Computed values

According to DFT-r2SCAN, the gallium germanide Ga6Ge (R-3m, #166) (treated as non-magnetic) has a calculated band gap of 0.00 eV.
According to r2SCAN+U+rVV10, CoO6PSb (P21/c, #14) has a calculated band gap of 2.53 eV.
According to HSE06+D3, the niobium vanadium sulfide NbVS4 (Pmma, #51) has a calculated band gap of 0.45 eV.
According to DFT-r2SCAN, MgW2MoN6 (P1) has a calculated band gap of 0.00 eV.
According to DFT-r2SCAN, the Mn-Co-Al compound Mn3Co2Al3 (P4/mmm, #123) has a calculated band gap of 0.00 eV.
At the DFT-HSE06 level, F6MgSi (P-31c, #163) shows a calculated band gap of 10.48 eV.
At the DFT-r2SCAN level, BaMn2P2 (I4/mmm) shows a calculated band gap of 0.46 eV.
At the DFT-r2SCAN level, the cobalt palladium oxide CoPd2O2 (P-3m1, #164) shows a calculated band gap of 0.00 eV.